Relaxed structures from a DFT study of Ga on B's site at the perfect screw dislocation in BN (F-43m)

They can include metastable forms and reference structures, such as a clean host or a free molecule. Learned potentials proposed many of the starting structures, and made any amorphous part.

The defect in the perfect supercell (B287GaN288), relaxed in r2SCAN:
576
Lattice="13.2641 -12.5055 0 13.2641 12.5055 0 0 0 10.2107" pbc="T T T"
N 13.265 -10.941 0
B 14.737 -10.423 0
N 10.317 -8.853 0.001
N 14.734 -8.86 0.001
B 11.79 -8.335 0
B 16.205 -8.342 0.001
N 7.369 -6.771 0
N 11.788 -6.772 0
N 16.2 -6.779 0.002
B 8.842 -6.25 0
B 13.26 -6.253 0.001
B 17.666 -6.263 0.005
N 8.842 -4.688 0
N 13.259 -4.69 0.001
N 17.642 -4.693 0.019
B 5.896 -4.167 0
B 10.315 -4.168 0
B 14.729 -4.169 0.002
B 19.1 -4.181 0.011
N 5.896 -2.605 0
N 10.316 -2.606 0
N 14.734 -2.606 0.001
N 23.582 -2.602 0.004
B 2.949 -2.084 0
B 7.369 -2.084 0
B 11.79 -2.085 0
B 16.208 -2.084 0.001
B 20.626 -2.024 0.011
N 2.948 -0.522 0
N 7.369 -0.522 0
N 11.791 -0.523 0
N 16.21 -0.52 0
N 20.621 -0.479 0.019
N 25.058 -0.517 0.001
B 0.002 0.001 0.001
B 4.422 -0.001 0
B 8.843 -0.002 0
B 13.264 -0.001 0
B 17.683 0.003 0.001
B 22.11 0.022 0.005
N 4.42 1.56 0
N 8.844 1.56 0
N 13.265 1.561 0
N 17.685 1.567 0.001
N 22.108 1.577 0.002
B 5.895 2.081 0.001
B 10.319 2.079 0
B 14.739 2.084 0
B 19.157 2.093 0.002
B 23.583 2.092 0.001
N 5.892 3.641 0.001
N 10.32 3.64 0.001
N 14.74 3.647 0
N 19.158 3.653 0.001
B 7.368 4.164 0.001
B 11.793 4.164 0
B 16.213 4.169 0
B 20.632 4.173 0.001
N 7.366 5.728 0.004
N 11.796 5.728 0.002
N 16.214 5.732 0
B 8.869 6.219 0.041
B 13.269 6.252 0
B 17.687 6.255 0
N 13.272 7.815 0.001
N 17.687 7.817 0
B 10.357 8.323 0.041
B 14.743 8.337 0
N 14.741 9.9 0
B 11.794 10.423 0.001
N 8.95 7.74 0.178
B 12.527 -10.42 1.277
N 12.526 -8.857 1.277
N 16.946 -8.86 1.277
B 9.579 -8.333 1.277
B 13.998 -8.338 1.277
N 9.579 -6.772 1.277
N 13.996 -6.775 1.278
N 18.417 -6.777 1.277
B 6.632 -6.25 1.276
B 11.052 -6.252 1.277
B 15.466 -6.255 1.279
N 6.633 -4.688 1.276
N 11.051 -4.689 1.277
N 15.46 -4.69 1.282
N 19.893 -4.694 1.277
B 8.106 -4.168 1.276
B 12.524 -4.169 1.277
B 16.927 -4.17 1.285
B 21.389 -4.182 1.324
N 3.686 -2.605 1.276
N 8.106 -2.605 1.276
N 12.526 -2.606 1.276
N 16.942 -2.604 1.279
N 21.373 -2.601 1.277
B 5.159 -2.084 1.276
B 9.579 -2.085 1.276
B 13.999 -2.085 1.277
B 18.419 -2.082 1.277
B 22.846 -2.081 1.278
N 0.739 -0.52 1.277
N 5.159 -0.522 1.276
N 9.58 -0.523 1.276
N 14.001 -0.522 1.276
N 18.419 -0.516 1.279
N 22.845 -0.515 1.277
B 2.212 0 1.277
B 6.632 -0.002 1.276
B 11.054 -0.003 1.276
B 15.474 0 1.276
B 19.89 0.021 1.285
B 24.319 0.003 1.277
N 2.211 1.562 1.277
N 6.632 1.56 1.277
N 11.055 1.558 1.276
N 15.475 1.563 1.276
N 19.892 1.578 1.282
N 24.318 1.566 1.277
B 3.684 2.083 1.276
B 8.106 2.08 1.277
B 12.529 2.081 1.276
B 16.948 2.086 1.277
B 21.369 2.093 1.279
N 8.107 3.641 1.278
N 12.531 3.644 1.277
N 16.949 3.649 1.276
N 21.369 3.653 1.278
B 9.588 4.149 1.287
B 5.156 4.165 1.277
B 14.004 4.167 1.276
B 18.422 4.172 1.277
N 9.597 5.695 1.299
N 14.006 5.73 1.277
N 18.423 5.734 1.276
B 6.63 6.249 1.278
B 11.07 6.241 1.286
B 15.479 6.253 1.276
N 11.094 7.812 1.299
N 15.48 7.816 1.276
B 12.548 8.335 1.287
B 16.952 8.338 1.276
N 12.534 9.901 1.278
B 14.005 10.422 1.277
N 13.264 -10.942 2.553
B 14.738 -10.422 2.553
N 10.316 -8.856 2.553
N 14.736 -8.859 2.553
B 11.789 -8.336 2.553
B 16.21 -8.338 2.553
N 7.369 -6.771 2.553
N 11.788 -6.773 2.553
N 16.208 -6.775 2.553
B 8.842 -6.251 2.553
B 13.26 -6.253 2.553
B 17.682 -6.254 2.554
N 8.842 -4.689 2.553
N 13.258 -4.69 2.554
N 17.679 -4.69 2.554
B 5.896 -4.167 2.552
B 10.315 -4.168 2.553
B 14.73 -4.169 2.555
B 19.156 -4.169 2.553
N 5.896 -2.605 2.553
N 10.316 -2.606 2.553
N 14.734 -2.605 2.554
N 19.158 -2.604 2.552
N 23.585 -2.605 2.554
B 2.95 -2.084 2.553
B 7.369 -2.085 2.553
B 11.789 -2.086 2.553
B 16.209 -2.083 2.554
B 20.632 -2.081 2.553
N 2.949 -0.521 2.553
N 7.369 -0.523 2.553
N 11.791 -0.524 2.552
N 16.209 -0.52 2.553
N 20.631 -0.515 2.554
N 25.056 -0.52 2.553
B 0.001 0.001 2.553
B 4.422 0 2.553
B 8.843 -0.003 2.553
B 13.264 -0.002 2.552
B 17.683 0.002 2.554
B 22.106 0.004 2.554
N 4.421 1.562 2.553
N 8.844 1.558 2.553
N 13.266 1.56 2.552
N 17.684 1.566 2.554
N 22.106 1.567 2.553
B 5.895 2.082 2.553
B 10.32 2.075 2.555
B 14.739 2.083 2.552
B 19.157 2.092 2.555
B 23.58 2.086 2.553
N 5.895 3.645 2.553
N 10.324 3.632 2.557
N 14.74 3.646 2.552
N 19.158 3.653 2.554
B 7.37 4.164 2.553
B 11.797 4.16 2.555
B 16.213 4.169 2.553
B 20.632 4.173 2.553
N 7.37 5.728 2.555
N 11.802 5.724 2.557
N 16.215 5.732 2.552
B 8.849 6.241 2.563
B 13.274 6.25 2.555
B 17.687 6.255 2.552
N 8.849 7.812 2.584
N 13.281 7.815 2.557
N 17.688 7.817 2.552
B 10.33 8.335 2.563
B 14.748 8.337 2.555
N 14.742 9.901 2.553
B 11.794 10.422 2.553
B 12.527 -10.421 3.829
N 12.526 -8.858 3.829
N 16.948 -8.859 3.829
B 9.579 -8.335 3.829
B 13.999 -8.337 3.829
N 9.578 -6.772 3.829
N 13.998 -6.774 3.829
N 18.421 -6.775 3.829
B 11.051 -6.252 3.829
B 15.471 -6.253 3.829
B 6.632 -6.25 3.829
N 6.633 -4.688 3.829
N 11.05 -4.689 3.829
N 15.47 -4.69 3.829
N 19.894 -4.691 3.829
B 8.105 -4.168 3.829
B 12.523 -4.169 3.829
B 16.945 -4.169 3.829
B 21.374 -4.172 3.829
N 3.687 -2.604 3.829
N 8.106 -2.606 3.829
N 12.525 -2.606 3.829
N 16.946 -2.605 3.829
N 21.37 -2.603 3.829
B 5.16 -2.084 3.829
B 9.579 -2.085 3.829
B 13.999 -2.084 3.829
B 18.421 -2.083 3.829
B 22.845 -2.083 3.829
N 0.739 -0.521 3.829
N 5.159 -0.521 3.829
N 9.58 -0.524 3.829
N 14 -0.522 3.829
N 18.421 -0.519 3.829
N 22.844 -0.519 3.829
B 2.212 0 3.829
B 6.633 -0.001 3.829
B 11.055 -0.005 3.829
B 15.473 0 3.829
B 19.895 0.004 3.829
B 24.318 0.001 3.829
N 2.211 1.563 3.829
N 6.633 1.561 3.829
N 11.057 1.554 3.829
N 15.474 1.563 3.829
N 19.894 1.568 3.829
N 24.317 1.564 3.829
B 3.684 2.084 3.829
B 8.107 2.08 3.829
B 12.53 2.079 3.829
B 16.948 2.086 3.829
B 21.369 2.088 3.829
N 8.108 3.643 3.829
N 12.533 3.641 3.829
N 16.949 3.649 3.829
N 21.369 3.651 3.829
B 5.158 4.167 3.829
B 9.585 4.157 3.829
B 14.006 4.165 3.829
B 18.422 4.173 3.829
N 9.588 5.72 3.829
N 14.009 5.729 3.829
N 18.423 5.735 3.829
B 11.063 6.246 3.829
B 6.631 6.251 3.829
B 15.481 6.253 3.829
N 11.067 7.812 3.829
N 15.484 7.816 3.829
B 12.54 8.336 3.829
B 16.953 8.338 3.829
N 12.532 9.9 3.829
B 14.005 10.422 3.829
N 13.264 -10.942 5.105
B 14.738 -10.422 5.105
N 10.316 -8.856 5.105
N 14.736 -8.859 5.105
B 11.789 -8.336 5.105
B 16.21 -8.338 5.105
N 7.369 -6.771 5.105
N 11.788 -6.773 5.105
N 16.208 -6.775 5.105
B 8.842 -6.251 5.105
B 13.26 -6.253 5.104
B 17.682 -6.254 5.104
N 8.842 -4.689 5.105
N 13.258 -4.69 5.104
N 17.679 -4.69 5.103
B 5.897 -4.167 5.105
B 10.315 -4.168 5.105
B 14.73 -4.169 5.103
B 19.156 -4.169 5.104
N 5.896 -2.605 5.105
N 10.316 -2.606 5.105
N 14.734 -2.605 5.104
N 19.158 -2.604 5.105
N 23.585 -2.605 5.103
B 2.95 -2.084 5.105
B 7.369 -2.085 5.105
B 11.789 -2.085 5.105
B 16.209 -2.083 5.104
B 20.633 -2.081 5.104
N 2.949 -0.521 5.105
N 7.369 -0.523 5.105
N 11.791 -0.524 5.106
N 16.209 -0.52 5.104
N 20.631 -0.515 5.103
N 25.056 -0.52 5.105
B 0.001 0.001 5.105
B 4.422 0 5.105
B 8.843 -0.003 5.105
B 13.264 -0.002 5.105
B 17.683 0.002 5.104
B 22.106 0.004 5.104
N 4.421 1.562 5.105
N 8.844 1.558 5.105
N 13.266 1.56 5.106
N 17.684 1.566 5.104
N 22.106 1.567 5.105
B 5.895 2.082 5.105
B 10.32 2.075 5.103
B 14.739 2.083 5.105
B 19.157 2.092 5.103
B 23.58 2.086 5.105
N 5.895 3.645 5.105
N 10.324 3.632 5.1
N 14.74 3.646 5.106
N 19.158 3.653 5.104
B 7.37 4.164 5.105
B 11.797 4.16 5.103
B 16.213 4.169 5.105
B 20.632 4.173 5.104
N 7.37 5.728 5.103
N 11.802 5.724 5.101
N 16.215 5.732 5.106
B 8.849 6.24 5.095
B 13.274 6.25 5.103
B 17.687 6.255 5.105
N 8.849 7.812 5.074
N 13.281 7.815 5.1
N 17.688 7.817 5.106
B 10.33 8.335 5.095
B 14.748 8.337 5.103
N 14.742 9.901 5.105
B 11.794 10.422 5.105
B 21.389 -4.182 6.333
B 12.527 -10.42 6.381
N 12.526 -8.857 6.381
N 16.946 -8.86 6.381
B 9.579 -8.333 6.381
B 13.998 -8.338 6.381
N 9.579 -6.772 6.381
N 13.996 -6.775 6.38
N 18.417 -6.777 6.381
B 6.632 -6.25 6.381
B 11.052 -6.252 6.381
B 15.466 -6.255 6.379
N 6.633 -4.688 6.382
N 11.051 -4.689 6.381
N 15.46 -4.69 6.375
N 19.894 -4.694 6.381
B 8.106 -4.168 6.382
B 12.524 -4.169 6.381
B 16.927 -4.17 6.373
N 3.686 -2.605 6.382
N 8.106 -2.605 6.382
N 12.526 -2.606 6.381
N 16.942 -2.604 6.379
N 21.373 -2.601 6.381
B 5.159 -2.084 6.382
B 9.579 -2.085 6.382
B 13.999 -2.085 6.381
B 18.418 -2.082 6.38
B 22.846 -2.081 6.38
N 0.739 -0.52 6.381
N 5.159 -0.522 6.381
N 9.58 -0.523 6.382
N 14.001 -0.522 6.382
N 18.419 -0.516 6.379
N 22.845 -0.515 6.381
B 2.212 0 6.381
B 6.632 -0.002 6.381
B 11.054 -0.003 6.382
B 15.474 0 6.381
B 19.89 0.021 6.373
B 24.319 0.003 6.381
N 2.211 1.562 6.381
N 6.632 1.56 6.381
N 11.055 1.558 6.382
N 15.475 1.563 6.382
N 19.892 1.578 6.375
N 24.318 1.566 6.381
B 3.684 2.083 6.381
B 8.106 2.08 6.381
B 12.529 2.081 6.382
B 16.948 2.086 6.381
B 21.369 2.093 6.379
N 8.107 3.64 6.38
N 12.531 3.644 6.381
N 16.949 3.649 6.382
N 21.369 3.653 6.38
B 9.588 4.149 6.371
B 5.156 4.165 6.381
B 14.004 4.167 6.382
B 18.422 4.172 6.381
N 9.597 5.695 6.359
N 14.006 5.73 6.381
N 18.423 5.734 6.382
B 6.63 6.249 6.38
B 11.069 6.242 6.371
B 15.479 6.253 6.382
N 11.094 7.812 6.359
N 15.48 7.816 6.382
B 12.548 8.335 6.371
B 16.952 8.338 6.382
N 12.534 9.901 6.38
B 14.005 10.422 6.381
N 8.95 7.74 7.479
N 17.642 -4.693 7.639
B 19.1 -4.182 7.647
B 20.626 -2.024 7.647
N 20.621 -0.478 7.639
B 8.869 6.219 7.617
B 10.357 8.323 7.617
N 13.265 -10.941 7.658
B 14.737 -10.423 7.657
N 10.317 -8.853 7.657
N 14.734 -8.86 7.657
B 11.79 -8.335 7.658
B 16.205 -8.342 7.657
N 7.369 -6.771 7.658
N 11.788 -6.772 7.658
N 16.2 -6.78 7.656
B 8.842 -6.25 7.658
B 13.26 -6.253 7.657
B 17.666 -6.263 7.653
N 8.842 -4.688 7.658
N 13.259 -4.69 7.657
B 5.896 -4.167 7.658
B 10.315 -4.168 7.658
B 14.729 -4.169 7.656
N 5.896 -2.605 7.658
N 10.316 -2.606 7.658
N 14.734 -2.606 7.657
N 19.154 -2.601 7.66
N 23.582 -2.602 7.654
B 2.949 -2.084 7.658
B 7.369 -2.084 7.658
B 11.79 -2.085 7.658
B 16.208 -2.084 7.657
N 2.948 -0.522 7.658
N 7.369 -0.522 7.658
N 11.791 -0.523 7.658
N 16.21 -0.52 7.658
N 25.058 -0.517 7.657
B 0.002 0.001 7.657
B 4.421 -0.001 7.658
B 8.843 -0.002 7.658
B 13.264 -0.001 7.658
B 17.684 0.003 7.657
B 22.11 0.022 7.653
N 4.42 1.56 7.658
N 8.843 1.56 7.658
N 13.265 1.561 7.658
N 17.685 1.567 7.657
N 22.108 1.577 7.656
B 5.895 2.081 7.657
B 10.319 2.079 7.658
B 14.739 2.084 7.658
B 19.157 2.093 7.656
B 23.583 2.092 7.657
N 5.892 3.641 7.657
N 10.32 3.64 7.657
N 14.74 3.647 7.658
N 19.158 3.653 7.657
B 7.368 4.164 7.657
B 11.793 4.164 7.657
B 16.213 4.169 7.658
B 20.632 4.173 7.657
N 7.366 5.728 7.654
N 11.796 5.728 7.656
N 16.214 5.732 7.658
B 13.269 6.252 7.657
B 17.687 6.255 7.658
N 13.272 7.815 7.657
N 17.688 7.817 7.658
B 14.743 8.337 7.658
N 14.741 9.9 7.658
B 11.794 10.423 7.657
B 12.53 -10.416 8.934
N 12.528 -8.855 8.934
N 16.939 -8.87 8.934
B 9.58 -8.333 8.934
B 13.999 -8.337 8.934
N 9.579 -6.771 8.934
N 13.996 -6.774 8.934
N 18.39 -6.809 8.934
B 6.632 -6.25 8.934
B 11.052 -6.251 8.934
B 15.466 -6.255 8.934
B 19.845 -6.286 8.934
N 19.682 -4.765 8.935
N 6.633 -4.688 8.934
N 11.051 -4.689 8.934
N 15.461 -4.691 8.934
B 8.106 -4.168 8.934
B 12.524 -4.169 8.934
B 16.926 -4.17 8.934
Ga 21.367 -4.167 8.934
N 3.686 -2.605 8.934
N 8.106 -2.605 8.934
N 12.526 -2.606 8.934
N 16.942 -2.605 8.934
N 21.37 -2.379 8.935
B 5.159 -2.084 8.934
B 9.579 -2.085 8.934
B 13.999 -2.085 8.934
B 18.417 -2.081 8.934
B 22.858 -2.025 8.934
N 0.738 -0.521 8.934
N 5.159 -0.522 8.934
N 9.58 -0.523 8.934
N 14.001 -0.522 8.934
N 18.42 -0.515 8.934
N 22.866 -0.479 8.934
B 2.21 -0.002 8.934
B 6.632 -0.001 8.934
B 11.054 -0.003 8.934
B 15.474 0 8.934
B 19.89 0.022 8.934
B 24.328 0.02 8.934
N 2.208 1.56 8.934
N 6.632 1.561 8.934
N 11.055 1.559 8.934
N 15.475 1.563 8.934
N 19.893 1.577 8.934
N 24.325 1.576 8.934
B 3.68 2.078 8.934
B 8.106 2.082 8.934
B 12.529 2.082 8.934
B 16.948 2.086 8.934
B 21.369 2.094 8.934
N 8.106 3.645 8.934
N 12.53 3.645 8.934
N 16.949 3.649 8.934
N 21.369 3.654 8.934
B 5.143 4.151 8.934
B 9.583 4.163 8.934
B 14.003 4.167 8.934
B 18.422 4.172 8.934
N 9.587 5.727 8.934
N 14.004 5.731 8.934
N 18.423 5.734 8.934
B 11.06 6.248 8.934
B 15.477 6.253 8.934
N 11.06 7.811 8.934
N 15.479 7.816 8.934
B 12.533 8.336 8.934
B 16.951 8.338 8.934
N 12.529 9.9 8.934
B 14.003 10.421 8.934
N 19.154 -2.602 10.209
